Simulation summary

[optB88-vdW//r2SCAN+rVV10] non-crystalline SiO₂ with 4.1 surface OH groups per square nanometer, H2O adsorbed on a full inhibitor layer of benzotriazole (bound by benzotriazole + OH* → C6H4N3* + H2O; 2.1 per nm²), slab cell with a surface area of 1.45 nm² (remark: r2SCAN+rVV10 missed its lab check on layers' densities and losses; one patch of a glass that a learned potential made; the slab has a lower form): molecular E_ads, negative for exothermic adsorption = -0.69 eV